First-principles data

Crystal  Space group  System  Method  Remark  Result
wurtzite gallium(III) nitride  -  Li-Zn pair (Li_Ga–Zn_Ga), charge -1, spin 1, about Cs symmetry, nucleus: Li with 4 N at 1.94 to 2.28 Å, part of the defect, 2.28 Å from the atom with the most spin  PBEsol on HSE06 geometries  -  isotropic hyperfine constant a(⁷Li) -4.87 MHz; axial component b of the ⁷Li hyperfine tensor (A∥ = A_iso + 2b) -1.02 MHz; ⁷Li quadrupolar coupling constant CQ 0.25 MHz; spin-up minus spin-down electron count in the atom's Voronoi cell 0.044 electrons
interstitial H near the interface of amorphous Al2O3 on ZnO(11-20)  -  0.8 Å into the ZnO layer from interface 1, coordination 1 O (q = +1) and 2 Zn (q = -1)  HSE  one site in one model; shallow levels aren't counted; its depth differs with its charge  equilibrium defect charge state across the full band gap of ZnO 1 e
clean Ge(001)-2×1  -  neutral Ga atom on Ge's site, 1.28 nm² cell  HSE06-D3(BJ)//r2SCAN+rVV10  r2SCAN+rVV10 missed its lab check  segregation energy from layer 9 to layer 2, negative if favorable 0.02 eV
beta-Ga2O3  C2/m  Mg on Ga's site next to S on O's site, charge +1, on the Ga site with 6 O at 1.94 to 2.07 Å and the O site with 3 Ga at 1.84 to 1.94 Å, atom: Mg with 5 O at 1.97 to 2.11 Å and 1 S at 2.68 Å, part of the defect  r2SCAN ΔSCF  such values missed their lab check, which had only other elements; the frozen core may make Mg's shifts 10 to 20% too large  Mg 2p BE shift referenced to the magnesium-on-gallium defect with charge -1 1.02 eV; initial-state component of the Mg 2p XPS chemical shift, referenced to magnesium substituting for gallium in the -1 charge state 1.09 eV; Mg 2p XPS shift due to final-state effects (referenced to magnesium substituting for gallium in the -1 charge state) -0.07 eV
amorphous As2Se3  -  one H2O molecule, at one cell's lowest site, centred 1.5 Å from the nearest atom of the undisturbed glass, closest contact H to Se 2.37 Å  r2SCAN+rVV10  not checked against measurements; a learned potential made the glass  ΔE_sol (free gas → dissolved state, negative if exothermic) -0.53 eV; ΔZPE of dissolution 0.07 eV
aq. H2O2 oxidation of In(OH)2(H2O)-AsH2 (In-As bond, InAs cluster model)  -  6 extra explicit H2O, [etchant] = 1 M, multistep oxidation pathway  ωB97M-V/SMD//B3LYP-D4  this method missed its lab check; includes the metal's uptake of water; the metal may hold too few waters  reactant complex (RC) electronic energy relative to infinitely separated reactants -95.3 kJ mol⁻¹; E_elec rel. to isolated reactants (TS1, In-O formation, 2 × H transfer) -40.6 kJ mol⁻¹; ΔEel of the intermediate vs. separated reactants (scissile bond intact, new non-aqua ligand on the metal) -88.6 kJ mol⁻¹; electronic energy of the post-reaction complex with respect to the separated reactants -351.4 kJ mol⁻¹
amorphous SiOₓ with x = 1.75 (modelled as Si40O70)  -  reaction Si-Si + HCl → Si-Cl + H-Si of one molecule with one Si-Si bond, at one 2.35 Å bond picked for a low transition state, with the attacked Si bonded to 3 O and 1 Si, and the leaving Si to 3 O and 1 Si at angles of 105°, 112° and 116° to the bond  transition-state theory on r2SCAN+rVV10  not checked against measurements; the glass is a bond-switching model; other bonds change too; no tunnelling or back reaction  decadic logarithm of the kinetic prefactor in s⁻¹ with the zero-point vibrational term at 25 °C 12.9; decadic logarithm of the rate coefficient in s⁻¹ for a molecule in the site neighbouring the bond at 400 °C 2.0; reaction rate per bond at 400 °C in equilibrium with a gas reservoir at 1 bar (log10 of the value in s⁻¹) -1.3; decadic logarithm of the kinetic prefactor in s⁻¹ with the zero-point vibrational term at 400 °C 12.5; decadic logarithm of the rate coefficient in s⁻¹ for a molecule in the site neighbouring the bond at 900 °C 6.3; reaction rate per bond at 900 °C in equilibrium with a gas reservoir at 1 bar (log10 of the value in s⁻¹) 1.8
O3 on the pristine SrO-terminated (001) surface of tetragonal SrTiO3  -  molecularly adsorbed at 0.83 per nm²  HSE06-D3//r2SCAN+rVV10  the real surface's reconstruction is left out; at best metastable, as a reacted form is lower in r2SCAN+rVV10  adsorption energy (negative if bound) -1.37 eV